DFT results

compound  symmetry  theory  remark  energy of mixing ΔE_mix (reference states: YPdAs and YNiAs, both in space group Pnma) [meV/atom]
Y4NiPd3As4  #6  r²SCAN  doubtful: the cell and its end members may not have kept one structure  29.14